## amorphous In-Ga-Zn oxide (In:Ga:Zn = 1:1:4), O atom (bonded to 1 In and 2 Zn; 3.01 Å from the defect) at an O vacancy (charge 0; the missing O was bonded to 1 In, 1 Ga and 2 Zn; nearest metals Ga at 1.6 Å, Zn at 1.7 Å, In at 2.1 Å, Zn at 2.6 Å and Ga at 3.3 Å)
HSE06 on r²SCAN geometries results
remark: such values missed their lab check; a learned potential made the glass
¹⁷O quadrupole coupling C_Q (eQV_zz/h): 5.85 MHz

## amorphous In2O3, O atom (bonded to 3 In; 3.26 Å from the defect) at interstitial H (charge -1; as a hydroxyl; nearest metals In at 2.5 Å, In at 2.6 Å, In at 2.8 Å, In at 2.9 Å and In at 3.3 Å)
LAK on r²SCAN geometries results
remark: such values missed their lab check; a learned potential made the glass; it may ionize in a larger cell; metals trap two of the electrons, and in HSE06 such forms are almost never as stable as charge +1
¹⁷O quadrupole coupling C_Q (eQV_zz/h): 4.67 MHz

## amorphous indium-zinc oxide (1:2 In:Zn), O atom (bonded to 2 In and 2 Zn at 1.95 to 2.25 Å), defect-free, quenched sample 3
LAK on r²SCAN geometries results
remark: such values missed their lab check; a learned potential made the glass
¹⁷O quadrupole coupling C_Q (eQV_zz/h): -1.62 MHz

## amorphous In-Ga-Zn-O (In:Ga:Zn = 2:1:3), O atom (bonded to 1 In, 1 Ga and 1 Zn; to 2 In, 1 Ga and 1 Zn without the defect; 2.39 Å from the defect) at an O vacancy (charge +2; the missing O was bonded to 2 In and 1 Zn; nearest metals Zn at 2.3 Å, In at 2.3 Å, In at 2.8 Å, In at 3.1 Å and In at 3.2 Å)
r2SCAN meta-GGA results
remark: such values missed their lab check; a learned potential made the glass
¹⁷O quadrupole coupling C_Q (eQV_zz/h): 4.74 MHz
quadrupole asymmetry parameter η: 0.74

## amorphous In-Zn oxide (In:Zn = 5:1), O atom (bonded to 3 In; to 4 In without the defect; 3.59 Å from the defect) at interstitial H (charge -1; as a hydroxyl; nearest metals In at 2.6 Å, In at 2.7 Å, In at 2.7 Å, In at 3.0 Å and In at 3.1 Å)
LAK on r²SCAN geometries results
remark: such values missed their lab check; a learned potential made the glass; it may ionize in a larger cell; metals trap two of the electrons, and in HSE06 such forms are almost never as stable as charge +1; includes a lasting rearrangement of the glass
¹⁷O quadrupole coupling C_Q (eQV_zz/h): 4.91 MHz

## amorphous indium-gallium oxide (1:5 In:Ga), O atom (bonded to 3 Ga; 3.05 Å from the defect) at an O vacancy (charge 0; the missing O was bonded to 1 In and 2 Ga; nearest metals Ga at 1.3 Å, Ga at 1.4 Å, In at 2.6 Å, Ga at 3.3 Å and In at 3.7 Å)
HSE06 on r²SCAN geometries results
remark: such values missed their lab check; a learned potential made the glass
¹⁷O quadrupole coupling C_Q (eQV_zz/h): 5.88 MHz

## amorphous In-Ga-Zn-O (In:Ga:Zn = 3:2:1), O atom (bonded to 1 In and 2 Ga at 1.83 to 2.13 Å), defect-free, quenched sample 3
r²SCAN with semicore states results
remark: such values missed their lab check; a learned potential made the glass
¹⁷O quadrupole coupling C_Q (eQV_zz/h): 6.16 MHz

## amorphous indium-gallium oxide (1:2 In:Ga), O atom (bonded to 2 In and 1 Ga; 3.10 Å from the defect) at an O vacancy (charge 0; the missing O was bonded to 1 In and 2 Ga; nearest metals Ga at 1.5 Å, In at 1.5 Å, Ga at 2.5 Å, Ga at 3.3 Å and In at 3.4 Å)
LAK on r²SCAN geometries results
remark: such values missed their lab check; a learned potential made the glass
¹⁷O quadrupole coupling C_Q (eQV_zz/h): 4.82 MHz

## amorphous gallium-zinc oxide (1:2 Ga:Zn), O atom (bonded to 1 Ga and 3 Zn; 3.32 Å from the defect) at interstitial H (charge -1; as a hydroxyl; nearest metals Zn at 2.4 Å, Zn at 2.5 Å, Ga at 2.6 Å, Zn at 2.7 Å and Ga at 3.2 Å)
LAK on r²SCAN geometries results
remark: such values missed their lab check; a learned potential made the glass; the structure isn't a minimum in HSE06; metals trap two of the electrons, and in HSE06 such forms are almost never as stable as charge +1; includes a lasting rearrangement of the glass
¹⁷O quadrupole coupling C_Q (eQV_zz/h): -2.60 MHz

## amorphous indium-gallium oxide (1:1 In:Ga), O atom (bonded to 2 In and 2 Ga at 1.91 to 2.20 Å), defect-free, quenched sample 6
LAK on r²SCAN geometries results
remark: such values missed their lab check; a learned potential made the glass
¹⁷O quadrupole coupling C_Q (eQV_zz/h): 2.35 MHz

## amorphous indium-zinc oxide (2:1 In:Zn), O atom (bonded to 2 In and 2 Zn; 3.50 Å from the defect) at an O vacancy (charge 0; the missing O was bonded to 3 In and 1 Zn; nearest metals In at 1.7 Å, In at 2.2 Å, Zn at 2.3 Å, In at 2.7 Å and Zn at 3.4 Å)
HSE06 on r²SCAN geometries results
remark: such values missed their lab check; a learned potential made the glass; it may ionize in a larger cell
¹⁷O quadrupole coupling C_Q (eQV_zz/h): -1.00 MHz

## amorphous In-Ga-Zn-O (In:Ga:Zn = 2:3:1), O atom (bonded to 2 In and 1 Ga; to 3 In and 1 Ga without the defect; 3.40 Å from the defect) at interstitial H (charge +1; as a hydroxyl; nearest metals Ga at 2.4 Å, In at 2.5 Å, Ga at 2.5 Å, Ga at 2.8 Å and Ga at 3.0 Å)
r2SCAN meta-GGA results
remark: such values missed their lab check; a learned potential made the glass; includes a lasting rearrangement of the glass
¹⁷O quadrupole coupling C_Q (eQV_zz/h): -3.62 MHz
quadrupole asymmetry parameter η: 0.76

## amorphous Ga-Zn oxide (Ga:Zn = 1:1), O atom (bonded to 3 Ga and 1 Zn at 1.91 to 2.04 Å), defect-free, quenched sample 3
r²SCAN with semicore states results
remark: such values missed their lab check; a learned potential made the glass
¹⁷O quadrupole coupling C_Q (eQV_zz/h): 1.13 MHz

## amorphous In-Ga-Zn-O (In:Ga:Zn = 5:1:6), O atom (bonded to 1 In and 3 Zn at 1.94 to 2.22 Å), defect-free, quenched sample 5
LAK on r²SCAN geometries results
remark: such values missed their lab check; a learned potential made the glass
¹⁷O quadrupole coupling C_Q (eQV_zz/h): 1.33 MHz

## amorphous gallium-zinc oxide (5:1 Ga:Zn), O atom (bonded to 2 Ga and 1 Zn; 3.90 Å from the defect) at interstitial H (charge -1; as a hydroxyl; nearest metals Ga at 2.5 Å, Zn at 2.6 Å, Ga at 2.7 Å, Zn at 2.8 Å and Ga at 3.0 Å)
LAK on r²SCAN geometries results
remark: such values missed their lab check; a learned potential made the glass; metals trap two of the electrons
¹⁷O quadrupole coupling C_Q (eQV_zz/h): 5.49 MHz

## amorphous InGaZnO4 (cooled at 3 K/ps), O atom (bonded to 3 In and 1 Ga; 2.59 Å from the defect) at an O vacancy with one H 3.6 Å away (charge -1; as H on metal; the missing O was bonded to 2 In and 1 Zn; the metals nearest to the vacant site are Zn at 1.4 Å, Ga at 1.5 Å, In at 2.4 Å, Zn at 2.9 Å and Zn at 3.5 Å)
LAK on r²SCAN geometries results
remark: such values missed their lab check; a learned potential made the glass; metals trap two of the electrons, and in HSE06 such forms are almost never as stable as charge +1
¹⁷O quadrupole coupling C_Q (eQV_zz/h): -2.09 MHz

## amorphous In-Ga-Zn-O (In:Ga:Zn = 1:3:6), O atom (bonded to 4 Zn; 3.33 Å from the defect) at an O vacancy (charge +2; the missing O was bonded to 1 In, 1 Ga and 2 Zn; nearest metals Ga at 2.2 Å, Zn at 2.2 Å, Zn at 2.3 Å, In at 2.5 Å and Zn at 2.9 Å)
r2SCAN meta-GGA results
remark: such values missed their lab check; a learned potential made the glass
¹⁷O quadrupole coupling C_Q (eQV_zz/h): -2.88 MHz
quadrupole asymmetry parameter η: 0.52

## amorphous indium-gallium oxide (3:1 In:Ga), O atom (bonded to 4 In; 3.77 Å from the defect) at interstitial H (charge -1; as a hydroxyl; nearest metals In at 2.5 Å, In at 2.6 Å, In at 2.8 Å, In at 3.0 Å and In at 3.3 Å)
HSE06 on r²SCAN geometries results
remark: such values missed their lab check; a learned potential made the glass; it may ionize in a larger cell; metals trap two of the electrons, and in HSE06 such forms are almost never as stable as charge +1
¹⁷O quadrupole coupling C_Q (eQV_zz/h): -2.50 MHz

## amorphous gallium-zinc oxide (1:5 Ga:Zn), O atom (bonded to 1 Ga and 2 Zn; 2.68 Å from the defect) at interstitial H (charge -1; as H on metal; nearest metals Zn at 1.6 Å, Ga at 2.6 Å, Zn at 2.7 Å, Zn at 3.0 Å and Ga at 3.0 Å)
HSE06 on r²SCAN geometries results
remark: such values missed their lab check; a learned potential made the glass; usually not the lowest form at this charge; includes a lasting rearrangement of the glass
¹⁷O quadrupole coupling C_Q (eQV_zz/h): 5.21 MHz

## amorphous Ga2O3, O atom (bonded to 3 Ga; 3.81 Å from the defect) at interstitial H (charge -1; as H on metal; nearest metals Ga at 1.5 Å, Ga at 2.5 Å, Ga at 2.8 Å, Ga at 3.0 Å and Ga at 3.2 Å)
r2SCAN meta-GGA results
remark: such values missed their lab check; a learned potential made the glass; usually not the lowest form at this charge; includes a lasting rearrangement of the glass
¹⁷O quadrupole coupling C_Q (eQV_zz/h): 4.64 MHz
quadrupole asymmetry parameter η: 0.51

## amorphous In-Ga-Zn-O (In:Ga:Zn = 1:4:1), O atom (bonded to 1 In and 2 Ga at 1.93 to 2.14 Å), defect-free, quenched sample 5
r²SCAN with semicore states results
remark: such values missed their lab check; a learned potential made the glass
¹⁷O quadrupole coupling C_Q (eQV_zz/h): 5.76 MHz

## amorphous In-Ga-Zn-O (In:Ga:Zn = 2:1:1), O atom (bonded to 3 In; 3.19 Å from the defect) at interstitial H (charge +1; as a hydroxyl; nearest metals In at 2.5 Å, In at 2.5 Å, Ga at 2.5 Å, Ga at 2.5 Å and In at 2.9 Å)
HSE06 on r²SCAN geometries results
remark: such values missed their lab check; a learned potential made the glass
¹⁷O quadrupole coupling C_Q (eQV_zz/h): 5.86 MHz

## amorphous In-Ga-Zn oxide (In:Ga:Zn = 10:1:1), O atom (bonded to 4 In; 2.99 Å from the defect) at an O vacancy holding one H (charge -1; as H on metal; the missing O was bonded to 2 In and 1 Ga; nearest metals In at 1.6 Å, In at 2.1 Å, Ga at 2.4 Å, Zn at 3.6 Å and In at 3.9 Å)
HSE06 on r²SCAN geometries results
remark: such values missed their lab check; a learned potential made the glass; it may ionize in a larger cell; metals trap two of the electrons, and in HSE06 such forms are almost never as stable as charge +1
¹⁷O quadrupole coupling C_Q (eQV_zz/h): -3.36 MHz

## amorphous In-Zn oxide (In:Zn = 1:3), O atom (bonded to 2 In and 2 Zn; 3.41 Å from the defect) at an O vacancy (charge +2; the missing O was bonded to 1 In and 3 Zn; nearest metals Zn at 2.1 Å, Zn at 2.1 Å, In at 2.5 Å, Zn at 2.8 Å and In at 3.3 Å)
HSE06 on r²SCAN geometries results
remark: such values missed their lab check; a learned potential made the glass
¹⁷O quadrupole coupling C_Q (eQV_zz/h): 2.78 MHz

## amorphous In-Ga-Zn-O (In:Ga:Zn = 1:3:2), O atom (bonded to 1 In, 1 Ga and 1 Zn; 3.87 Å from the defect) at an O vacancy (charge 0; the missing O was bonded to 2 Ga and 2 Zn; nearest metals Zn at 1.5 Å, Ga at 1.5 Å, Zn at 2.3 Å, Ga at 2.3 Å and Ga at 3.5 Å)
LAK on r²SCAN geometries results
remark: such values missed their lab check; a learned potential made the glass
¹⁷O quadrupole coupling C_Q (eQV_zz/h): 6.27 MHz

## amorphous gallium-zinc oxide (2:1 Ga:Zn), O atom (bonded to 2 Ga and 1 Zn; 3.63 Å from the defect) at interstitial H (charge -1; as a hydroxyl; nearest metals Ga at 2.4 Å, Zn at 2.4 Å, Zn at 2.5 Å, Ga at 3.0 Å and Ga at 3.4 Å)
HSE06 on r²SCAN geometries results
remark: such values missed their lab check; a learned potential made the glass; metals trap two of the electrons; includes a lasting rearrangement of the glass
¹⁷O quadrupole coupling C_Q (eQV_zz/h): 5.64 MHz